Simulation summary

HSE run on As₈Sc₃Y₅ (space group #166), neutral antisite scandium on the yttrium sublattice (Sc(Y)) (site 2 of 3), 32 atoms/cell finished: calculated gap between filled and empty levels = 0.000 eV
HSE run on TiPdSi (space group Pnma), Mg substituting for Ti, 1 in 8 finished: calculated gap between filled and empty levels = 0.000 eV
GGA-PBEsol run on SbTeSe (space group C2/m), Pb substituting for Sb, 1 in 12 finished: calculated gap between filled and empty levels = 0.000 eV
B3PW91 run on WCl3Br (space group Immm), neutral Cl-on-Br antisite, 30-atom cell finished: calculated gap between filled and empty levels = 1.480 eV